Simulation summary

With DFT (LDA), we obtain for HfPdGe (F-43m) a hole effective mass mh* harmonically averaged over directions of 0.459 m_e, a Hill-averaged shear modulus GH of 62.95 GPa, a VRH Young's modulus of 167.1 GPa, a C11 of 216.6 GPa and a C12 of 133.4 GPa.
With DFT (r2SCAN), we obtain for CdSn2O5 (Cmcm) (remark: doubtful) a hole effective mass mh* harmonically averaged over directions of 1.282 m_e.
Calculations on Ag₂TiSe₃ (#44) with DFT (r2SCAN) (remark: doubtful) yield a hole effective mass mh* harmonically averaged over directions of 0.695 m_e.
Calculations on Ge₅SSe₃Te (#107) with rVV10 yield a hole effective mass mh* harmonically averaged over directions of 0.125 m_e.
Calculations on Ca₄TiSiO₈ (#65) with DFT-PBEsol (remark: doubtful) yield a hole effective mass mh* harmonically averaged over directions of 1.315 m_e.
Calculations on Zn₅S₂Se₂Te (#44) with DFT-PBEsol (remark: doubtful) yield a hole effective mass mh* harmonically averaged over directions of 0.277 m_e.
Calculations on Y₃LuNi₄Sb₄ (#215) with DFT (r2SCAN) yield a hole effective mass mh* harmonically averaged over directions of 0.222 m_e, a highest Gamma-point phonon wavenumber of the calculated cell of 209.0 cm-1 and a ΔE_mix vs. F4̄3m YNiSb and F4̄3m LuNiSb of 2.338 meV per atom.
With LAK, we obtain for ScAg3As2O8 (C2/m) (remark: doubtful) a hole effective mass mh* harmonically averaged over directions of 4.051 m_e.
Calculations on CdSn₄S₅ (#79) with vdW-DF3-opt1 (remark: doubtful: the gap is so narrow that the bands may be inverted) yield a hole effective mass mh* harmonically averaged over directions of 0.238 m_e.
Calculations on InGa₃S₄Te₂ (#8) with optPBE-vdW (remark: doubtful) yield a hole effective mass mh* harmonically averaged over directions of 1.078 m_e.
Calculations on ordered AlP₀.₆As₀.₄ (#44) with WC yield a hole effective mass mh* harmonically averaged over directions of 0.326 m_e.
Calculations on BaAl₂S₄ (barium thioaluminate) (#97) with LMBJ (remark: doubtful) yield a hole effective mass mh* harmonically averaged over directions of 2.250 m_e.
With mBJ, we obtain for TlNbO₄ (#13) (remark: doubtful) a hole effective mass mh* harmonically averaged over directions of 1.201 m_e.
Calculations on Na₂Be₂SbAs (#164) (superlattice with a 2 + 2 repeat) with DFT-PBEsol yield a hole effective mass mh* harmonically averaged over directions of 0.307 m_e, a Hill-averaged shear modulus GH of 29.15 GPa, a VRH Young's modulus of 70.52 GPa, a Poisson's ratio (Voigt–Reuss–Hill average) of 0.210, a longitudinal sound velocity vl (polycrystalline) of 4.762 km/s and an isotropic aggregate VS of 2.886 km/s.
Calculations on AlPS₂Se₂ (#1) with DFT (LDA) (remark: doubtful) yield a hole effective mass mh* harmonically averaged over directions of 0.745 m_e.
With DFT (r2SCAN), we obtain for K₆Au₂Se₃S (#146) (remark: doubtful) a hole effective mass mh* harmonically averaged over directions of 2.666 m_e.
Calculations on CsRbH₂S₂ (#6) with r2SCAN+SOC yield a hole effective mass mh* harmonically averaged over directions of 1.201 m_e.
Calculations on Mg₄Nb₂O₉ (#176) with DFT-PBEsol (remark: doubtful) yield a hole effective mass mh* harmonically averaged over directions of 1.951 m_e.
With PBEsol+D3, we obtain for BaOCl (#12) (remark: doubtful) a hole effective mass mh* harmonically averaged over directions of 4.797 m_e.
Calculations on KGeAs (#156) with DFT-PBEsol (remark: doubtful: the gap is so narrow that the bands may be inverted) yield a hole effective mass mh* harmonically averaged over directions of 0.252 m_e.
Calculations on Y₃Sc₂Ga₂N₇ (#166) with DFT (r2SCAN) yield a hole effective mass mh* harmonically averaged over directions of 0.658 m_e.
Calculations on ordered MgS₀.₈Te₀.₂ (#119) with SCAN+rVV10 yield a hole effective mass mh* harmonically averaged over directions of 0.621 m_e.
Calculations on Na₃AuC₄N₄ (#161) with r2SCAN+SOC (remark: doubtful) yield a hole effective mass mh* harmonically averaged over directions of 4.238 m_e.
With DFT (r2SCAN), we obtain for Sr2CdPbS4 (P2/m) a hole effective mass mh* harmonically averaged over directions of 0.584 m_e.
With r2SCAN+D3(BJ)-ATM, we obtain for Ag₂ScGaSe₂Te₂ (#5) a hole effective mass mh* harmonically averaged over directions of 0.663 m_e.
With optB88-vdW, we obtain for SnHfSSe₃ (#156) a hole effective mass mh* harmonically averaged over directions of 0.299 m_e.
Calculations on Ca4TeO3 (Pm-3m) with DFT-PBEsol yield a hole effective mass mh* harmonically averaged over directions of 0.447 m_e, a Hill-averaged shear modulus GH of 47.29 GPa, a VRH Young's modulus of 115.1 GPa, a highest Gamma-point phonon wavenumber of the calculated cell of 417.8 cm-1, a Poisson's ratio (Voigt–Reuss–Hill average) of 0.217 and a longitudinal sound velocity vl (polycrystalline) of 6.011 km/s.
Calculations on Ga₂SnS (#122) with r2SCAN+SOC yield a hole effective mass mh* harmonically averaged over directions of 0.507 m_e.
Calculations on CaBiAlO₄ (#12) with r2SCAN+D3(BJ) yield a hole effective mass mh* harmonically averaged over directions of 3.914 m_e.
With hybrid DFT (HSE06), we obtain for AgTl4AlSe8 (P-42m) (remark: doubtful) a hole effective mass mh* harmonically averaged over directions of 0.328 m_e.
With DFT-PBEsol, we obtain for PdV₂O₆ (#12) a hole effective mass mh* harmonically averaged over directions of 1.684 m_e, a Hill-averaged shear modulus GH of 16.00 GPa, a VRH Young's modulus of 43.59 GPa, a Poisson's ratio (Voigt–Reuss–Hill average) of 0.362 and a longitudinal sound velocity vl (polycrystalline) of 4.425 km/s.
Calculations on Rb₂TiCl₄Br₂ (#139) with DFT-PBEsol (remark: doubtful) yield a hole effective mass mh* harmonically averaged over directions of 1.256 m_e.